Formula, Case, Method, Remark, Quadrupole coupling C_Q of ¹⁷O [MHz]
non-crystalline In–Ga–Zn oxide with [In]:[Ga]:[Zn] = 1:1:2, "O atom (bonded to 1 In, 1 Ga and 1 Zn; 3.56 Å from the defect) at two interstitial H from a split H2 (charge 0; as one H on metal and a hydroxyl; the metals nearest to either H are Zn at 1.6 Å, Zn at 2.5 Å, In at 2.6 Å, In at 2.6 Å and In at 2.8 Å)", LAK on r2SCAN geometries, such values missed their lab check; a learned potential made the glass, 4.74
amorphous indium-gallium oxide (1:5 In:Ga), "O atom (bonded to 3 Ga; to 4 Ga without the defect; 2.08 Å from the defect) at an O vacancy (charge 0; the missing O was bonded to 3 Ga; nearest metals Ga at 1.7 Å, Ga at 2.2 Å, Ga at 2.2 Å, Ga at 3.4 Å and Ga at 3.5 Å)", HSE06 on r2SCAN geometries, such values missed their lab check; a learned potential made the glass; includes a lasting rearrangement of the glass, 5.54
amorphous In-Ga oxide (In:Ga = 1:1), "O atom (bonded to 2 In and 1 Ga at 1.82 to 2.13 Å), defect-free, quenched sample 5", r2SCAN with semicore states, such values missed their lab check; a learned potential made the glass, 4.95
non-crystalline In–Ga–Zn oxide with [In]:[Ga]:[Zn] = 2:3:1, "O atom (bonded to 1 In, 2 Ga and 1 Zn at 1.88 to 2.54 Å), defect-free, melt-quenched sample 7", LAK on r2SCAN geometries, such values missed their lab check; a learned potential made the glass, -1.89